Computed values

crystal; space group; theory; mass per unit volume [g cm⁻³]; E_coh [eV per atom]; Fermi-level density of states [per eV per atom]
ruthenium germanide Ru2Ge; Pnma, No. 62; r2SCAN; 11.06; 5.57; 0.788